{"formula": "SnTa2S2Se4", "sg": "P3m1", "xc": "r2SCAN+rVV10", "density of electronic states g(E) within roughly 0.2 eV on either side of the Fermi level [states/eV per atom]": 0.528}
{"formula": "Ge5Nb2SiTa", "sg": "C2, no. 5", "xc": "r2SCAN+SOC", "density of electronic states g(E) within roughly 0.2 eV on either side of the Fermi level [states/eV per atom]": 0.355}
{"formula": "CaGeLi", "sg": "P63/mmc, no. 194", "xc": "DFT-PBEsol", "remark": "doubtful", "density of electronic states g(E) within roughly 0.2 eV on either side of the Fermi level [states/eV per atom]": 0.503}
{"formula": "Al2B2CrNb3", "sg": "P3m1, no. 156", "xc": "TPSS", "density of electronic states g(E) within roughly 0.2 eV on either side of the Fermi level [states/eV per atom]": 0.474}
{"formula": "Nb6Cr2Sn", "sg": "Imm2", "case": "+3% biaxial strain in the (001) plane", "xc": "MS2", "density of electronic states g(E) within roughly 0.2 eV on either side of the Fermi level [states/eV per atom]": 1.066}
{"formula": "C2GaNb4P", "sg": "P-6m2, no. 187", "case": "at a pressure of 3 GPa", "xc": "WC", "density of electronic states g(E) within roughly 0.2 eV on either side of the Fermi level [states/eV per atom]": 0.372}
{"formula": "Y4SiGeS2", "sg": "Cmmm", "xc": "DFT-r2SCAN", "density of electronic states g(E) within roughly 0.2 eV on either side of the Fermi level [states/eV per atom]": 0.158}
{"formula": "NbPd5Si", "sg": "P4/mmm, no. 123", "xc": "LDA (VWN)", "density of electronic states g(E) within roughly 0.2 eV on either side of the Fermi level [states/eV per atom]": 0.849}
{"formula": "CoFe3Ni4", "sg": "P4/mmm, no. 123", "case": "lattice parameters set to Fe3CoPt4 values", "xc": "DFT-r2SCAN", "density of electronic states g(E) within roughly 0.2 eV on either side of the Fermi level [states/eV per atom]": 0.924, "spin polarisation near the Fermi level [%]": -72.38, "max. atomic spin moment m_s [Bohr magnetons]": 3.160}
{"formula": "BaNi2Si", "sg": "P63/mmc, no. 194", "xc": "optB86b-vdW+SOC", "density of electronic states g(E) within roughly 0.2 eV on either side of the Fermi level [states/eV per atom]": 0.756}
{"formula": "GeV3", "sg": "Pm-3n, no. 223", "case": "lattice parameters set to V3Sn values", "xc": "TM", "density of electronic states g(E) within roughly 0.2 eV on either side of the Fermi level [states/eV per atom]": 1.568}
{"formula": "NbIr", "sg": "P4/mmm", "case": "+1% uniaxial strain along [001]", "xc": "DFT-PBEsol", "density of electronic states g(E) within roughly 0.2 eV on either side of the Fermi level [states/eV per atom]": 0.843, "mean Fermi velocity ⟨v_F⟩ [10⁵ m/s]": 6.150, "uniaxial stress (tension positive) [GPa]": 3.001}
{"formula": "AgBi2Ca", "sg": "P4/nmm, no. 129", "xc": "DFT-HSE06", "density of electronic states g(E) within roughly 0.2 eV on either side of the Fermi level [states/eV per atom]": 0.433}
{"formula": "NbMoAuAl5", "sg": "Pmm2", "xc": "optB88-vdW", "density of electronic states g(E) within roughly 0.2 eV on either side of the Fermi level [states/eV per atom]": 0.348}
{"formula": "MoRu4Co3", "sg": "Cmm2", "case": "at 3 GPa", "xc": "DFT-PBEsol", "density of electronic states g(E) within roughly 0.2 eV on either side of the Fermi level [states/eV per atom]": 1.144, "spin polarisation near the Fermi level [%]": 3.93, "max. atomic spin moment m_s [Bohr magnetons]": 0.525}
{"formula": "TiTa7", "sg": "P4/mmm", "case": "+2% uniaxial strain along [001]", "xc": "DFT-PBEsol", "density of electronic states g(E) within roughly 0.2 eV on either side of the Fermi level [states/eV per atom]": 1.546, "total energy per atom referenced to zero strain [meV/atom]": 2.611, "uniaxial stress (tension positive) [GPa]": 2.300}
{"formula": "V7Ru", "sg": "I4/mmm", "xc": "SOGGA11", "density of electronic states g(E) within roughly 0.2 eV on either side of the Fermi level [states/eV per atom]": 1.272}
{"formula": "AlCoNi2", "sg": "P4/mmm, no. 123", "xc": "r2SCAN+rVV10", "density of electronic states g(E) within roughly 0.2 eV on either side of the Fermi level [states/eV per atom]": 0.554, "mean Fermi velocity ⟨v_F⟩ [10⁵ m/s]": 3.057, "spin polarisation near the Fermi level [%]": -62.89, "max. atomic spin moment m_s [Bohr magnetons]": 1.753, "m_L (most magnetic element) [Bohr magnetons]": 0.067}
{"formula": "CdCu2SeSnTe3", "sg": "Cm, no. 8", "case": "uniaxial strain ∥ [100]: -3%, transverse dimensions constant", "xc": "DFT-PBEsol", "density of electronic states g(E) within roughly 0.2 eV on either side of the Fermi level [states/eV per atom]": 0.050, "total energy per atom referenced to zero strain [meV/atom]": 7.071, "uniaxial stress (tension positive) [GPa]": -2.660}
{"formula": "Al2Ga6Lu", "sg": "P6/mmm, no. 191", "xc": "rSCAN", "remark": "doubtful: the k-mesh, or the interpolation on it, may be too coarse", "density of electronic states g(E) within roughly 0.2 eV on either side of the Fermi level [states/eV per atom]": 0.336}
{"formula": "CoIn2NiSb2", "sg": "R3m, no. 160", "xc": "DFT-r2SCAN", "density of electronic states g(E) within roughly 0.2 eV on either side of the Fermi level [states/eV per atom]": 0.302}
{"formula": "S3Se2Sn3Te", "sg": "P3m1, no. 156", "xc": "DFT (LDA)", "remark": "doubtful: the average over energy may be far from the value at the Fermi level itself, and can even change the other way", "density of electronic states g(E) within roughly 0.2 eV on either side of the Fermi level [states/eV per atom]": 0.154}
{"formula": "Co3Pd4Ni", "sg": "Pmm2", "case": "-0.5% uniaxial strain along [010]", "xc": "DFT-HSE06", "density of electronic states g(E) within roughly 0.2 eV on either side of the Fermi level [states/eV per atom]": 0.389, "spin polarisation near the Fermi level [%]": -48.94, "max. atomic spin moment m_s [Bohr magnetons]": 2.438}
{"formula": "B11 AuTi", "sg": "P4/nmm, no. 129", "xc": "DFT-r2SCAN", "density of electronic states g(E) within roughly 0.2 eV on either side of the Fermi level [states/eV per atom]": 0.504, "mean Fermi velocity ⟨v_F⟩ [10⁵ m/s]": 4.433}